Simulation summary

Xe (space group Im-3m, no. 229) by r²SCAN+rVV10 => E − E_fcc 10.27 meV per atom
Kr (space group P63/mmc, no. 194) by rVV10 => E − E_fcc -0.02 meV per atom